Compound; Theory; Remark; Result; lab value
bcc K(111) on top of hexagonal ZnS(101̄0) [4H polytype], fit 3; r2SCAN+rVV10 with HSE06 band edges; this method failed a lab check: a barrier's change between two metals on one substrate; "Schottky barrier height for electrons 1.33 eV; Schottky barrier height for holes 2.11 eV"; -
Pm-3m FeCo(110) on Fd-3m C(110); r2SCAN+rVV10 with HSE06 band edges; this method failed a lab check: a barrier's change between two metals on one substrate; "Schottky barrier height for electrons 4.03 eV; Schottky barrier height for holes 1.27 eV"; -
TiSi2 on GaSb(110); r2SCAN with HSE06 band edges; "this method failed a lab check: a barrier's change between two contacts on one III–V crystal; this method failed a lab check: a barrier's change between two nitrides or other such compounds on Si or Ge"; "Schottky barrier height for electrons 0.332 eV; Schottky barrier height for holes 0.206 eV"; -
P63/mmc Mo2GaC(10-12) on R-3m BaNiF6(11-20); r2SCAN+rVV10 with HSE06 band edges; this method failed a lab check: a barrier's change between two metals on one substrate; "Schottky barrier height for electrons 0.484 eV; Schottky barrier height for holes 3.50 eV"; -
CuAu(101) in contact with brookite-type TiO₂(110); r2SCAN+rVV10 with HSE06 band edges; -; Schottky barrier height for electrons 0.491 eV; -
amorphous SrO on GaN; r2SCAN with hybrid band edges; "a learned potential made the glass; this method failed a lab check: barrier for electrons"; conduction-band edge of the insulator above that of the semiconductor 0.857 eV; -
MAX-phase Ti₂AlN(0001) on top of hexagonal ScAl₃C₃(0001); r2SCAN+rVV10 with HSE06 band edges; this method failed a lab check: a barrier's change between two metals on one substrate; "Schottky barrier height for electrons 0.944 eV; Schottky barrier height for holes -0.214 eV"; -
cubic SrTl(100) on top of orthorhombic Ca₂Ge(001); r2SCAN+rVV10 with HSE06 band edges; this method failed a lab check: a barrier's change between two metals on one substrate; "Schottky barrier height for electrons 0.653 eV; Schottky barrier height for holes 0.0413 eV"; -
Fm-3m Ag(111) on P3121 AlAsO4(01-12), fit 3; r2SCAN+rVV10 with HSE06 band edges; this method failed a lab check: a barrier's change between two metals on one substrate; "Schottky barrier height for electrons 2.28 eV; Schottky barrier height for holes 3.95 eV"; -
Mo(110) in contact with LaAlO₃(101̄0); r2SCAN+rVV10 with HSE06 band edges; -; Schottky barrier height for electrons 1.58 eV; -
face-centered cubic Ag(110) on top of orthorhombic MoO₃(100); r2SCAN+rVV10 with HSE06 band edges; this method failed a lab check: a barrier's change between two metals on one substrate; "Schottky barrier height for electrons 0.269 eV; Schottky barrier height for holes 2.93 eV"; -
Ni(111) in contact with β-gallia-type Ga₂O₃(010); r2SCAN+rVV10 with HSE06 band edges; -; Schottky barrier height for electrons 1.28 eV; Ni on Ga2O3: Schottky barrier for electrons 1.13 eV (film, XPS)
Ru₂Si/CdSe(101̄0) metal-semiconductor junction; r2SCAN with HSE06 band edges; "this method failed a lab check: a barrier's change between two contacts on one III–V crystal; this method failed a lab check: a barrier's change between two nitrides or other such compounds on Si or Ge"; "Schottky barrier height for electrons 0.134 eV; Schottky barrier height for holes 1.28 eV"; -
tetragonal Ti₄O₅(101) on top of orthorhombic Ag₃AsS₄(010); r2SCAN+rVV10 with HSE06 band edges; this method failed a lab check: a barrier's change between two metals on one substrate; "Schottky barrier height for electrons 1.11 eV; Schottky barrier height for holes 0.482 eV"; -
Cd(0001) contact to ML InSe; r2SCAN+rVV10 with HSE06 band edges; this method failed a lab check: a barrier's change between two contacts, against spectra; "Schottky barrier height for electrons 0.0419 eV; Schottky barrier height for holes 2.37 eV"; -
monolayer PtSe2 on Rh(111); r2SCAN+rVV10 with HSE06 band edges; this method failed a lab check: a barrier's change between two contacts, against spectra; "Schottky barrier height for electrons 1.15 eV; Schottky barrier height for holes 0.587 eV"; -
rhombohedral Bi(0001) on top of trigonal AgScSe₂(101̄0), fit 2; r2SCAN+rVV10 with HSE06 band edges; this method failed a lab check: a barrier's change between two metals on one substrate; "Schottky barrier height for electrons 0.272 eV; Schottky barrier height for holes 1.08 eV"; -
tetragonal TiAl₃(101) on top of orthorhombic InSbS₃(001); r2SCAN+rVV10 with HSE06 band edges; this method failed a lab check: a barrier's change between two metals on one substrate; "Schottky barrier height for electrons -0.0624 eV; Schottky barrier height for holes 2.21 eV"; -
P42/mnm TaO2(100) on I-42m Cu2CdSnTe4(101); r2SCAN+rVV10 with HSE06 band edges; this method failed a lab check: a barrier's change between two metals on one substrate; "Schottky barrier height for electrons 0.0437 eV; Schottky barrier height for holes 0.469 eV"; -
CsCl-type NdHg(100) on top of trigonal CaCd₂As₂(0001), fit 2; r2SCAN+rVV10 with HSE06 band edges; "this method failed a lab check: a barrier's change between two metals on one substrate; 4f levels left out"; "Schottky barrier height for electrons 0.00666 eV; Schottky barrier height for holes 0.899 eV"; -
orthorhombic AuSn₄(110) on top of β-NaN₃(011̄2); r2SCAN+rVV10 with HSE06 band edges; this method failed a lab check: a barrier's change between two metals on one substrate; "Schottky barrier height for electrons 3.21 eV; Schottky barrier height for holes 2.03 eV"; -
Cmcm BaPd(010) on F-43m CdSe(110); r2SCAN+rVV10 with HSE06 band edges; this method failed a lab check: a barrier's change between two metals on one substrate; "Schottky barrier height for electrons -0.0318 eV; Schottky barrier height for holes 1.42 eV"; -
a-Zn₀.₈B₀.₂O₁.₁ on top of GaN; r2SCAN with hybrid band edges; "a learned potential made the glass; this method failed a lab check: barrier for electrons"; conduction-band edge of the insulator above that of the semiconductor 0.295 eV; -
R-3m Bi(0001) on R-3m RbLuO2(10-14); r2SCAN+rVV10 with HSE06 band edges; this method failed a lab check: a barrier's change between two metals on one substrate; "Schottky barrier height for electrons 3.40 eV; Schottky barrier height for holes 1.77 eV"; -